Computed values

r2SCAN+rVV10 run on vacancy-compensated Al-doped Pca2₁ Hf0.5Zr0.5O2, Al on 6.25% of cation sites and vacancies on 1.56% of O sites, (111) film at -1% biaxial strain, one quasi-random Hf15Zr15Al2O63 cell, single domain, axis 1 the long one and 3 along the polarization as counted from fluorite finished: clamped-ion e33 = 0.56 C/m², relaxed-ion minus clamped-ion piezoelectric constant e33 = -2.52 C/m², clamped-ion elastic constant C33 = 461 GPa
r2SCAN+rVV10 run on wurtzite-type GaN with scandium substituted on 41.7% of the cation sites, (0001) film at 0% biaxial strain, one quasi-random Ga28Sc20N48 cell, single domain finished: clamped-ion e33 = -0.86 C/m², relaxed-ion minus clamped-ion piezoelectric constant e33 = 2.85 C/m², clamped-ion elastic constant C33 = 336 GPa
r2SCAN+rVV10 run on wurtzite-type AlN with lanthanum substituted on 16.7% of the cation sites, stress-free, one quasi-random Al40La8N48 cell, single domain finished: clamped-ion e33 = -0.64 C/m², relaxed-ion minus clamped-ion piezoelectric constant e33 = 1.81 C/m², clamped-ion elastic constant C33 = 400 GPa
r2SCAN+rVV10 run on wurtzite GaN with Mg on 25% of the cation sites and Si on 25% of the cation sites, stress-free, one quasi-random Ga24Mg12Si12N48 cell, single domain finished: clamped-ion e33 = -0.64 C/m², relaxed-ion minus clamped-ion piezoelectric constant e33 = 1.73 C/m², clamped-ion elastic constant C33 = 458 GPa
r2SCAN+rVV10 run on wurtzite-type AlN with yttrium substituted on 41.7% of the cation sites, stress-free, one quasi-random Al28Y20N48 cell, single domain finished: clamped-ion e33 = -0.51 C/m², relaxed-ion minus clamped-ion piezoelectric constant e33 = 2.82 C/m², clamped-ion elastic constant C33 = 328 GPa
r2SCAN+rVV10 run on polar orthorhombic Hf0.5Zr0.5O2 (space group Pca2_1) with 12.5% of the cations replaced by Y and 12.5% by Nb, stress-free, one quasi-random Hf12Zr12Y4Nb4O64 cell, single domain, axis 1 the long one and 3 along the polarization as counted from fluorite finished: clamped-ion e33 = 0.64 C/m², relaxed-ion minus clamped-ion piezoelectric constant e33 = -2.45 C/m², clamped-ion elastic constant C33 = 428 GPa
r2SCAN+rVV10 run on wurtzite-type AlN with yttrium substituted on 33.3% of the cation sites, (0001) film at -2% biaxial strain, one quasi-random Al32Y16N48 cell, single domain finished: clamped-ion e33 = -0.63 C/m², relaxed-ion minus clamped-ion piezoelectric constant e33 = 2.28 C/m², clamped-ion elastic constant C33 = 376 GPa
r2SCAN+rVV10 run on polar orthorhombic (Pca21) Hf0.5Zr0.5O2 with Ge on 6.25% of the cation sites and uncompensated vacancies on 3.12% of the O sites, stress-free, one quasi-random Hf15Zr15Ge2O62 cell, single domain, axis 1 the long one and 3 along the polarization as counted from fluorite (remark: functionals disagree widely) finished: clamped-ion e33 = 0.63 C/m², relaxed-ion minus clamped-ion piezoelectric constant e33 = -2.70 C/m²
r2SCAN+rVV10 run on wurtzite ZnO with Na on 4.17% of the cation sites and Al on 4.17% of the cation sites, stress-free, one quasi-random Zn44Na2Al2O48 cell, single domain finished: clamped-ion e33 = -0.63 C/m², relaxed-ion minus clamped-ion piezoelectric constant e33 = 1.93 C/m², clamped-ion elastic constant C33 = 308 GPa
r2SCAN+rVV10 run on vacancy-compensated Lu-doped Pca2₁ Hf0.5Zr0.5O2, Lu on 6.25% of cation sites and vacancies on 1.56% of O sites, (111) film at +2% biaxial strain, one quasi-random Hf15Zr15Lu2O63 cell, single domain, axis 1 the long one and 3 along the polarization as counted from fluorite finished: clamped-ion e33 = 0.58 C/m², relaxed-ion minus clamped-ion piezoelectric constant e33 = -1.79 C/m², clamped-ion elastic constant C33 = 415 GPa
r2SCAN+rVV10 run on wurtzite AlN with Er on 16.7% of the cation sites, stress-free, one quasi-random Al40Er8N48 cell, single domain finished: clamped-ion e33 = -0.49 C/m², relaxed-ion minus clamped-ion piezoelectric constant e33 = 2.29 C/m², clamped-ion elastic constant C33 = 413 GPa
r2SCAN+rVV10 run on vacancy-compensated Sc-doped Pca2₁ HfO2, Sc on 6.25% of cation sites and vacancies on 1.56% of O sites, (001) film at -3% biaxial strain, one quasi-random Hf30Sc2O63 cell, single domain, axis 1 the long one and 3 along the polarization as counted from fluorite finished: clamped-ion e33 = 0.65 C/m², relaxed-ion minus clamped-ion piezoelectric constant e33 = -1.03 C/m², clamped-ion elastic constant C33 = 477 GPa